First-principles data

gaseous AlH(iBu), name: hydrido(isobutyl)aluminium by ωB97M-V//ωB97X-D3(BJ) -> Al 3p character of the excess-electron orbital in the relaxed anion 47 %, Al 3s character of the excess-electron orbital in the relaxed anion 30 %, H 1s character of the excess-electron orbital in the relaxed anion 9 %, C 2p character of the excess-electron orbital in the relaxed anion 7 %, residual weight of the relaxed anion's extra-electron orbital after projecting out the occupied free-atom shells 5 %, RMS radius of the excess-electron orbital in the relaxed anion 2.1 angstrom
gaseous AlMe2(OSiH3), name: dimethyl(siloxo)aluminium by ωB97M-V//ωB97X-D3(BJ) -> Al 3p character of the excess-electron orbital in the relaxed anion 45 %, Al 3s character of the excess-electron orbital in the relaxed anion 18 %, H 1s character of the excess-electron orbital in the relaxed anion 6 %, C 2p character of the excess-electron orbital in the relaxed anion 5 %, residual weight of the relaxed anion's extra-electron orbital after projecting out the occupied free-atom shells 16 %, RMS radius of the excess-electron orbital in the relaxed anion 2.4 angstrom